DFT results

Formula; Symmetry; System; Method; Remark; Result; measured
Cu; #225; Al randomly substituted for Cu, 5.8 per 100 lattice sites, atoms at rest, averaged over directions; LDA + Kubo-Greenwood on PBEsol geometries; not checked against measurements; "residual resistivity 4.8 μΩ cm; residual resistivity per defect concentration 0.83 μΩ cm per % of sites"; -
amorphous In-Ga oxide (In:Ga = 3:1); -; "O atom (neighbours In at 2.07 Å (which has 4 O), In at 2.15 Å (6 O), In at 2.20 Å (6 O); 2.83 Å from the defect) at an O vacancy (charge 0; the missing O was bonded to 2 In and 1 Ga; nearest metals Ga at 1.6 Å, In at 2.0 Å, In at 2.2 Å, Ga at 3.0 Å and In at 3.5 Å)"; LAK with a full core hole on r²SCAN geometries; "such values missed their lab check; a learned potential made the glass"; "shift of the onset of the O K-edge absorption (relative to the same atom without the defect) -0.54 eV; shift of the centroid of the O K-edge absorption (relative to the same atom without the defect) -0.15 eV"; -
aqueous cleavage of the Si-O bond of Si(CH3)3-OSiH3 (a cluster model of a low-k organosilicate) by HO2⁻ (keeping its O-O bond); -; 3 further explicit waters, etchant at 1 mol/L, associative path; LC-ωPBE-D3(BJ)/SMD//B3LYP-D4; this method missed its lab check; "Gibbs energy of the reactant complex relative to the separated reactants (25 °C) 20.8 kJ/mol; Gibbs energy of the first transition state relative to the separated reactants (Si-O forms, 25 °C) 62.4 kJ/mol; Gibbs energy of the intermediate relative to the separated reactants (adduct, 25 °C) 57.8 kJ/mol; Gibbs energy of the second transition state relative to the separated reactants (Si-O breaks, 25 °C) 68.1 kJ/mol; Gibbs energy of the product complex relative to the separated reactants (25 °C) 19.8 kJ/mol"; -
pristine Ru(0001); -; "reaction HfCp(NMe2)3 → C11H22HfN3* + H* (by C-H scission; HfCp(NMe2)3 = (cyclopentadienyl)tris(dimethylamido)hafnium) at a full inhibitor layer of butanethiol (bound by BuSH → C4H9S* + ½ H2; 5.7 per nm²), less one molecule per cell,, 1.57 nm² cell, gas at 10 Pa"; transition-state theory on rev-vdW-DF2//r²SCAN+rVV10; "not checked against measurements; a higher saddle may lie on the way; an unconfirmed saddle; with estimated vibrations"; "Arrhenius activation energy of the reaction from the adsorbed state (250 °C) 2.42 eV; log10 of the rate constant of the reaction from the adsorbed state in s⁻¹ (250 °C) -15.0; log10 of the reaction probability per collision (250 °C) -29.4"; -
interstitial N2 molecule in a-GaZnO with Ga:Zn = 1:2; -; at a site beside a void where it rests at charge 0 as an N2 molecule, with N bonded to no metal, and N bonded to no metal, Fermi level at the conduction band minimum, against N2 gas; DD-PBE0; "a learned potential made the glass; not checked against measurements; without dispersion; one site in one model"; formation energy (charge 0) 0.20 eV; -
bare Si(001)-2×1 surface; -; "reaction H2O(g) → OH* + H* (dissociative adsorption; OH goes to the Si atom and H to the Ge atom) at neighbouring atoms of two dimers in one row (bare Si and bare Ge), 2.36 nm² cell"; RPBE//r²SCAN+rVV10; "not checked against measurements; the adsorbed state is at another site"; adsorption energy before reaction (negative if bound) -0.45 eV; -
amorphous InGaZnO4 with a low mass density of 5.53 g cm⁻³; -; "Zn atom (bonded to 4 O; 2.44 Å from the defect) at interstitial H (charge +1; as a hydroxyl; nearest metals Zn at 2.4 Å, Zn at 2.5 Å, Zn at 2.7 Å, In at 3.1 Å and Ga at 3.4 Å)"; LAK on r²SCAN geometries; "such values missed their lab check; a learned potential made the glass; includes a lasting rearrangement of the glass"; quadrupole coupling C_Q of ⁶⁷Zn -42.7 MHz; -
the gas-phase reaction HfCp2Cl2 + SiH3OSiOSiH3 → Hf(SiCl(OSiH3)2)Cp2Cl; -; "second reactant: a molecular model of a twofold Si, which is a silylene; surface modeled: silica"; transition-state theory with Eckart tunneling on PW6B95-D3(BJ)//ωB97X-D3(BJ); "not checked against measurements; overstated, as the saddle lies below the reactants"; "log10 of the rate constant in cm³ molecule⁻¹ s⁻¹ (100 °C, high-pressure limit) -12.5; log10 of the rate constant in cm³ molecule⁻¹ s⁻¹ (200 °C, high-pressure limit) -13.3; log10 of the rate constant in cm³ molecule⁻¹ s⁻¹ (300 °C, high-pressure limit) -13.8; log10 of the rate constant in cm³ molecule⁻¹ s⁻¹ (400 °C, high-pressure limit) -14.2"; -
hydroxylated (1-102) surface of α-Al2O3 with OH coverages of 4.1 nm⁻² (terminal) and 4.1 nm⁻² (bridging); -; "Hf atom (in Cl3Hf; bonded to 3 Cl, and to 3 O of the surface) of the adsorbed product of the step O-H* + HfCl4 → O-HfCl3* + HCl, coverage 0.82 per nm²"; PBEsol ΔSCF on r²SCAN+rVV10 geometries; "its lab check passed, but had no case like this; its calibration, in a metal, may not carry over; the product may have lower forms; less sure for a transition metal in a compound"; core-level Hf 4f7/2 binding energy (from the vacuum level of the adsorbate-free surface, calibrated to one measured line) 22.06 eV; -
diamond cubic Si; Fd-3m; Ni on Si's site, in its lowest form at each charge; DD-r²SCAN; the spin is unsure; "transition level above valence band (+1/0) 0.17 eV; pressure coefficient of the transition level's height above the valence band (+1/0) -11 meV/GPa; pressure coefficient of the transition level's depth below the conduction band (+1/0) -6 meV/GPa"; Si (Fd-3m): defect level above the valence band 0.17 eV (single crystal, for Ni, donor, substitutional, DLTS)
a free-standing (101) film of 5 cation layers cut from tetragonal (P42/nmc) ZrO2; -; indexed on a 3.6 × 3.6 × 5.2 Å cell, with 1 × (O added as a peroxide) on each face per 45 Å² cell; r²SCAN+rVV10; not checked against measurements; "surface energy (mean of both faces, relative to the crystal and free O2 at 0 K) 1.44 J/m²; energy relative to the bulk monoclinic (P21/c) phase and free O2 at 0 K 469.1 meV per cation; energy of the crystal that it was cut from relative to the bulk monoclinic (P21/c) phase 60.9 meV per cation; energy change from the bare film (per O added as a peroxide, taking up O2, negative if favorable) -0.064 eV; magnitude of the difference between its faces' vacuum levels 0.00 eV; change in ionisation energy from the bare film (from the bulk band edge, mean of both faces) 0.61 eV"; -
RhSb; Pnma; r2SCAN structure, axes b < a < c; HSE06 + Boltzmann transport with a constant relaxation time; "the same calculation in r2SCAN missed its lab check on Hall coefficients for a constant mean free path; the mean Hall coefficient's sign depends on the scattering that is assumed"; "ordinary weak-field Hall coefficient at 295 K (negative if electron-like) (field along a) 3.14 ×10⁻¹⁰ m³/C; ordinary weak-field Hall coefficient at 295 K (negative if electron-like) (field along b) -4.65 ×10⁻¹⁰ m³/C; ordinary weak-field Hall coefficient at 295 K (negative if electron-like) (field along c) 6.04 ×10⁻¹⁰ m³/C; ordinary weak-field Hall coefficient at 295 K (negative if electron-like) (averaged over directions) 1.51 ×10⁻¹⁰ m³/C"; -
α-quartz SiO2; -; complex formed by the Li interstitial and a C-for-O substitution, charge 0, C1 symmetry, local vibrational mode: the highest of 2 found about its light atoms, in a phonon gap; DFT (r2SCAN); further local modes may be missing; "share of the mode's kinetic energy (on the defect's C) 0.76; share of the mode's kinetic energy (on a Si 1.82 Å from the defect's C) 0.10; share of the mode's kinetic energy (on a Si 1.83 Å from the defect's C) 0.08; angle of the motion from the c axis (for the defect's C) 54 degrees"; -
monoclinic HfO2; -; Au interstitial, charge +1, atom: Hf with 7 O at 2.06 to 2.25 Å and 1 Au at 2.65 Å, 2.7 Å from the defect; PBEsol ΔSCF on r²SCAN geometries; "such values missed their lab check, which had only other elements; the frozen core may make Hf's shifts 10 to 20% too large"; core-level Hf 4f binding-energy shift (relative to the perfect crystal) 0.24 eV; -
Ir(C2H4)2Cp adsorbed on Ir(111); -; -; RPBE//rev-vdW-DF2; the same calculation in rev-vdW-DF2 missed its lab check; "formation energy (against Ir(C2H4)2Cp(g)) 0.33 eV; formation energy (against Ir(s), CH4(g) and H2(g)) 12.02 eV"; -
a-ZrO2/a-Al2O3 stack; -; "Al atom (bonded to 4 O at 1.81 to 1.97 Å; 1.6 Å from the defect's centre; 2.0 Å into the amorphous Al2O3 from the interface) at an O vacancy (charge 0; 0.3 Å into the amorphous Al2O3 from the interface) in a stack"; PBEsol ΔSCF on HSE06 geometries; "atoms' shifts narrowly missed their lab check; one small model of the interface; the frozen core made Al's shifts 12% off in test molecules"; "core-level Al 2p binding-energy shift (relative to the same atom without the defect) -0.62 eV; initial-state part of the Al 2p shift (relative to the same atom without the defect) 0.08 eV; final-state (screening) part of the Al 2p shift (relative to the same atom without the defect) -0.70 eV"; -